Simulation summary

At the r2SCAN level, AgPrSn (No. 186) (remark: 4f moments left out) shows a net moment of 0.00 μB per atom.

According to PBEsol, MgS4Zr2 (No. 10) has a net moment of 0.00 μB per atom.

At the r2SCAN+rVV10 level, AuNa2Sb (No. 194) shows a net moment of 0.00 μB per atom.

At the HSE06 level, TaO(PO4) (Imm2) shows a net moment of 0.00 μB per atom.

According to r2SCAN+D3, Br3Sb (No. 62) has a net moment of 0.00 μB per atom.

At the r2SCAN+rVV10 level, ReO2F2 (P4/mmm) (remark: the magnetic order is undecided) shows a net moment of 0.14 μB per atom.

At the HSE06+D3 level, LiInSe (Pnma) shows a net moment of 0.00 μB per atom.

At the rev-vdW-DF2 level, ordered GeTe0.5Se0.5 (No. 8) shows a net moment of 0.00 μB per atom.